Calculated properties

Within optB88-vdW//rev-vdW-DF2, SiH3Cl* dissociation into SiH2Cl* and H* on the Si-terminated (112) surface of tetragonal WSi2 with 8.0 preadsorbed Cl atoms per nm² (1.24 nm² cell) (remark: the same calculation in rev-vdW-DF2 missed its lab check on clean surfaces' barriers; the layer has a lower arrangement that the search missed; the surface itself rearranges; the layer rearranges into a higher form than its reference, and a lower one may exist; may include a further rebuilding of the surface; the clean surface's value is doubtful; it binds differently on the clean surface) is found to have an energy of the transition state less that on the clean surface, both relative to the gas of 1.09 eV.

Zn migration by the vacancy mechanism in Ti3SiC2 in P63/mmc (on Si's site, paired with a vacancy of Si) was studied in optB86b-vdW on r²SCAN geometries (remark: the same calculation in r2SCAN missed its lab check; diffusion in real samples may be far faster), where its activation energy of diffusion with equilibrium vacancies (against bulk Si) equals 3.13 eV.

Within r²SCAN+rVV10, a Zr atom (in C6H18N3Zr; bonded to 3 N, and to 3 O of the surface) of the adsorbed product of the step O-H* + Zr(NMe2)4 → O-Zr(NMe2)3* + HNMe2 on hydroxylated hexagonal La2O3(0001), with 10.0 OH per nm² (coverage 0.83 per nm²) (remark: one of several forms of this termination; the surface is metastable, as it has a lower form; the product may have lower forms) is found to have a shortest bond length Zr-N of 2.11 Å, a longest bond length Zr-N of 2.20 Å, a shortest bond length Zr-O (to the surface) of 2.00 Å, a longest bond length Zr-O (to the surface) of 2.46 Å and a height above the adsorbate-free surface's top heavy atom of 1.3 Å.

Within HSE06-D3(BJ)//r²SCAN+rVV10, the etch step (*Ge)GeHF2 → *GeF + GeHF(g) (GeHF leaving) on (111)-oriented germanium in which every top surface atom carries one H atom (1.25 nm² cell) (remark: its k-points omit Γ, so the gap may be too wide) is found to have a theoretical gap of the thin slab with its surface states (before the step) of 1.82 eV, a highest occupied level of the slab (before the step, relative to vacuum) of -5.26 eV, a lowest unoccupied level of the slab (before the step, relative to vacuum) of -3.44 eV, a theoretical gap of the thin slab with its surface states (after the step, with any gaseous product gone) of 1.81 eV, a highest occupied level of the slab (after the step, with any gaseous product gone, relative to vacuum) of -5.17 eV and a lowest unoccupied level of the slab (after the step, with any gaseous product gone, relative to vacuum) of -3.36 eV.

An ordered monolayer of the carboxylic acid C11H5F17O2 (R-COOH → RCOO* + H*, R = 1H,1H,2H,2H-perfluorodecyl, H* on a surface anion) on bare α-Al2O3(1-102) was studied in BEEF-vdW on rev-vdW-DF2 geometries (remark: this kind of calculation missed its lab check), where its packing density with the lowest energy per molecule (out of 2.05, 2.74 and 3.08) equals 3.08 molecules/nm².

a metal–ferroelectric–metal stack (P4mm PbZr0.5Ti0.5O3 (001) film, TiN (001) electrodes, short-circuited) (17 cation planes thick, ending in PbO, ordered alloy, rock-salt TiN strained to fit the film, abrupt single-domain model) was studied in spin-polarized r²SCAN+rVV10 on geometries relaxed without spin (remark: the same calculation in r2SCAN+rVV10 missed its lab check; the electrode is strained by up to 5.5%; sensitive to spin; a band edge is near the Fermi level in r2SCAN+rVV10, so carriers may spill into the film; electrons in the film probably pin an interface's barrier; includes any change in the interface's bonding), where its change in the electron barrier on polarization switching (pointing away from the electrode minus toward it) equals -0.45 eV.

The band of the skeletal bend at N bonded to two C and Hf (mixed with the skeletal bend at Hf bonded to three N and two O; the 2nd highest in wavenumber of 3 such; 2 modes per cell) at the reacting site after the step O-H* + Hf(NEt2)4 → O-Hf(NEt2)3* + HNEt2 on α-cristobalite SiO2(101) slab bearing 4.9 single silanols (≡Si-OH) per square nanometer of surface (1.6 nm² cell) was studied in r²SCAN+rVV10 (remark: the product may have lower forms; less sure, as it couples to atoms that were held), where its share of the named motion in the band equals 47 %.

Within r2SCAN meta-GGA, the substitutional Zn-Cl pair (both on Cu sites) in cubic Cu (copper) in Fm-3m, #225 (108-site supercell, 5.13 Å apart, on lattice sites 5.05 Å apart, sharing 1 host neighbour) (remark: this method missed its lab check on indium's pairs in Cu and Ag) is found to have a binding energy (positive if they attract) of 0.007 eV.

Within r²SCAN+rVV10, (Sc, P):Hf0.5Zr0.5O2, antipolar orthorhombic Pbca, Sc/(all cations) = 6.25%, P/(all cations) = 6.25% (stress-free, one quasi-random Hf14Zr14Sc2P2O64 cell) is found to have a mean Bader charge of Sc of 2.13 e, a mean Bader charge of Hf of 2.73 e, a mean Bader charge of Zr of 2.69 e, a mean Bader charge of P of 3.84 e and a mean Bader charge of O of -1.37 e.

Within HSE06 hybrid DFT, N_O in cubic scandium oxide in Ia-3, #206 (net spin 1 μB at charge 0 and 0 μB at charge -1) (remark: such values missed their lab check) is found to have an emission width at 0 K (electron capture at charge 0) of 0.63 eV and an emission width at 0 K (hole capture at charge -1) of 0.60 eV.

Within HSE06-D3(BJ)//r²SCAN+rVV10, the ligand transfer F* + AlCl2(CH3) → Cl* + AlFCl(CH3), which hands Cl to a top Sn atom (originally bonded to 5 O and 1 F) on fluorinated rutile SnO2(110) slab with 9.3 surface F per nm² (1.29 nm² cell) (remark: not checked against measurements; sensitive to the slab's thickness) is found to have an adsorption energy before reaction (negative if bound) of -1.37 eV, a reaction energy (from the separated reactants to the adsorbed products, before desorption) of -1.71 eV and a reaction energy (from the separated reactants to the separated products, in the surface's lowest form found) of -0.55 eV.

Within HSE06 hybrid DFT, a nearest-neighbor Nb_Hf–Zr_Hf pair in monoclinic hafnium oxide in P21/c, #14 (charge 0, spin 1/2, about C1 symmetry, nucleus: Hf with 7 O at 2.05 to 2.25 Å, 3.45 Å from the atom with the most spin) (remark: hardly checked against measurements for such a metal; the isotropic part lacks core polarization) is found to have an isotropic ¹⁷⁷Hf hyperfine coupling a of 7.06 MHz and an axial ¹⁷⁷Hf hyperfine coupling b (A∥ = a + 2b) of -0.17 MHz.

An O atom (of a hydroxyl; neighbours Ga at 1.90 Å (which has 4 O), In at 2.21 Å (6 O); H at 0.976 Å; 0.98 Å from the defect) at interstitial H (charge +1; as a hydroxyl; nearest metals Ga at 2.4 Å, Ga at 2.7 Å, In at 2.8 Å, Ga at 3.1 Å and Ga at 3.4 Å) in amorphous In-Ga-Zn oxide (In:Ga:Zn = 3:2:1) (1 eV broadening, energy scale calibrated to ZnO's measured peak) was studied in r²SCAN with half a core hole (remark: such values missed their lab check; a learned potential made the glass), where its onset of the O K-edge absorption (where the cross-section reaches 0.25 Mb) equals 534.26 eV, its centroid of the O K-edge absorption (over 528 to 548 eV) equals 540.12 eV and its peak energy of the O K-edge absorption (the only peak) equals 538.9 eV.

Within r²SCAN+rVV10, SiHMe3 adsorbed on a free monolayer of WS2 (coverage 0.72 per nm², intact) is found to have a shortest nonbonded distance from adsorbate H to surface S of 3.00 Å.

polar orthorhombic (Pca21) ZrO2 with Sc on 6.25% of the cation sites and W on 3.12% of the cation sites (stress-free, one quasi-random Zr29Sc2WO64 cell, single domain, axis 1 the long one and 3 along the polarization as counted from fluorite) was studied in r2SCAN meta-GGA (remark: not checked against measurements), where its elastic constant C44 equals 84 GPa, its elastic constant C55 equals 77 GPa and its elastic constant C66 equals 116 GPa.

Within ωB97M-V/SMD//B3LYP-D4, Si–N bond cleavage in the silicon nitride cluster model Si(NH2)2(OH)-N(SiH3)2 by F⁻ with NH4⁺ in aqueous solution (3 further explicit waters, etchant at 1 mol/L, its parts already together, associative path) (remark: this method missed its lab check) is found to have an electronic energy of the reactant complex relative to the separated reactants of -51.1 kJ/mol, an electronic energy of the first transition state relative to the separated reactants (Si-F forms) of -23.6 kJ/mol, an electronic energy of the first intermediate relative to the separated reactants (adduct) of -73.0 kJ/mol, an electronic energy of the second transition state relative to the separated reactants (H transfer) of -17.6 kJ/mol, an electronic energy of the second intermediate relative to the separated reactants (adduct) of -37.6 kJ/mol and an electronic energy of the third transition state relative to the separated reactants (Si-O forms and H transfer) of -24.4 kJ/mol.